Simulation summary

nickel digermanide (NiGe2) (space group #12) | PBEsol | B_0: 121 GPa
ZrCdTlKS4 (space group #23) | PET-OMat-S+D3(BJ) (machine-learned potential) | B_0: 29 GPa
LuK3H2F4 (space group #12) | PET-MAD-S 1.6 (machine-learned potential) | B_0: 28 GPa
ordered CdS0.25Se0.75 (space group #25) | PBEsol | B_0: 54 GPa